First-principles data

[r²SCAN + T-matrix and Boltzmann transport] zinc-blende indium monophosphide [F-43m, no. 216], H replacing P, charge state +2, off-center H, free-carrier scattering neglected (remark: this method missed its lab check on dopants that give free carriers; the defect's scattering is probably a little low): phononic thermal conductivity at 300 K with 1 × 10¹⁷ defects per cubic centimeter = 62.4 W m-1 K-1, phonon thermal conductivity at 300 K and a defect density of 1 × 10¹⁸ cm⁻³ = 53.1 W m-1 K-1, phonon thermal conductivity at 300 K and a defect density of 1 × 10¹⁹ cm⁻³ = 33.2 W m-1 K-1, k_ph (300 K, defect conc. 1e20 cm⁻³) = 15.2 W m-1 K-1, phonon thermal conductivity at 300 K and a defect density of 1 × 10²¹ cm⁻³ = 5.67 W m-1 K-1
[r2SCAN] ZnSe [F-43m], Se vacancy at the intrinsic stacking fault on (111), charge 0 (remark: not checked against measurements): segregation energy at the site closest to the fault plane (negative = bound) = -0.001 eV, segregation energy at the lowest-energy site near the fault (negative = bound) = -0.026 eV
[r2SCAN] Mo (molybdenum) [Im-3m, no. 229], Ca substituting for Mo at the unstable stacking fault for 1/2[1-11] slip on (110): net atomic charge of Ca from Bader analysis, site nearest the fault plane = 1.09 e, nearest-neighbour distance of Ca at the site closest to the fault plane = 2.808 angstrom, Bader charge on Ca in the bulk-like region far from the fault = 1.05 e, shortest interatomic distance to Ca at a site far from the fault = 2.808 angstrom, defect relaxation volume away from the fault, in the bulk-like region = 5.9 Å3
[r²SCAN with a full core hole] amorphous In-Ga oxide (In:Ga = 3:1), O atom (of a hydroxyl; neighbours Ga at 2.12 Å (which has 5 O), In at 2.23 Å (5 O), In at 2.25 Å (5 O); H at 0.989 Å; 0.99 Å from the defect) at interstitial H (charge +1; as a hydroxyl; nearest metals In at 2.4 Å, Ga at 2.6 Å, In at 2.7 Å, In at 2.9 Å and Ga at 3.2 Å) (remark: such values missed their lab check; a learned potential made the glass): ΔE_onset (O K-edge XAS, relative to the same atom without the defect) = 1.99 eV, O K-edge absorption centroid shift relative to the same atom without the defect = 0.80 eV
[scalar-relativistic Hartree-Fock] Ne–Ge pair (neutral atoms, isolated), lowest state found, E(AB) − E(A) − E(B) (remark: not checked against measurements): pair interaction energy at an interatomic distance of 0.45 Å = 878.4 eV, pair interaction energy at an interatomic distance of 0.5 Å = 646.5 eV, pair interaction energy at an interatomic distance of 0.6 Å = 374.5 eV, pair interaction energy at an interatomic distance of 0.7 Å = 231.3 eV, pair interaction energy at an interatomic distance of 0.8 Å = 140.0 eV, pair interaction energy at an interatomic distance of 0.9 Å = 83.32 eV
[r2SCAN] non-crystalline Ga-Zn oxide of metal composition Ga:Zn = 1:1, O atom (bonded to 1 Ga and 3 Zn; 3.00 Å from the defect) at an O vacancy holding one H (charge -1; as H on metal; the missing O was bonded to 2 Ga and 2 Zn; nearest metals Ga at 1.3 Å, Zn at 1.8 Å, Zn at 2.1 Å, Zn at 3.2 Å and Zn at 3.4 Å) (remark: such values missed their lab check; a learned potential made the glass; metals trap two of the electrons, and in HSE06 such forms are almost never as stable as charge +1): ¹⁷O C_Q = 3.73 MHz, EFG tensor asymmetry = 0.62
[binary-encounter-Bethe (BEB) theory on Hartree-Fock orbitals with an ωB97M-V threshold] gaseous LaCp2, name: bis(cyclopentadienyl)lanthanum (remark: not checked against measurements; Hartree-Fock's electronic state may differ from DFT's): total electron-impact ionization cross section at 50 eV = 27.1 Å², total electron-impact ionization cross section at 70 eV = 27.9 Å², total electron-impact ionization cross section at 100 eV = 26.6 Å², total electron-impact ionization cross section at 200 eV = 20.6 Å², total electron-impact ionization cross section at 500 eV = 11.9 Å², total electron-impact ionization cross section at 1000 eV = 7.15 Å²
[r2SCAN] Nb [Im-3m], Co on Nb's site (remark: not checked against measurements): heat of solution of Co from bulk cobalt = 0.05 eV
[rev-vdW-DF2//r²SCAN+rVV10] amorphous Al2O3 with 7.2 OH per nm², reaction O-[C4H12NSi]* + MoOF4 → O-MoOF3* + [C4H12NSi]F at a full inhibitor layer of bis(dimethylamino)dimethylsilane (bound by SiMe2(NMe2)2 + H* → SiC4H12N* + C2H7N; 1.8 per nm²), 1.11 nm² cell (remark: not checked against measurements; one patch of a glass that a learned potential made; other bonds change too; the slab has a lower form): reaction energy from the separated reactants to the adsorbed products = -0.82 eV, overall energy change of reaction from isolated reactants to isolated products = -0.35 eV
[harmonic transition-state theory on r²SCAN+rVV10//rev-vdW-DF2] reaction Ta(N(CH3)2)3(NH)* → Ta(N(CH3)2)2(NH)* + N(CH3)2* on N-terminated ε-TaN(10-11) (remark: the same calculation in rev-vdW-DF2 missed its lab check on barriers; no saddle was found on the path): log10(k_1/s⁻¹), forward step, T = 200 °C = 8.9, log10(k_1/s⁻¹), forward step, T = 300 °C = 9.9, log10(k_1/s⁻¹), forward step, T = 400 °C = 10.6, base-10 logarithm of the per-site reverse rate constant in s⁻¹ at 300 °C and unit coverages = 0.0
[r²SCAN-D4//PBE0-D3(BJ)] gas-phase reaction Co(acac)(CO)2 → Co(CO)2 + acac, acac: acetylacetonato (remark: not checked against measurements; a ground state's spin is unsure): DH_298 (bond dissociation enthalpy) = 362.5 kJ mol⁻¹
[CCSD(T)//ωB97X-D3(BJ)] gas-phase dissociation SiMe2(OMe) → SiMe2 + OCH3 (remark: not checked against measurements): ΔE_diss(0 K) = 3.78 eV